First-principles data

DFT-r2SCAN run on ordered Hf0.5Zr0.5O2 in Pc, oxygen-site nitrogen, polar orthorhombic phase, alternating Hf and Zr (001) planes, -1 charge state, 4-fold coordinated O site, C1 symmetry finished: mean distance from N to 2 Hf neighbours (for the defect's N) = 2.128 Å, net spin moment = 0 μB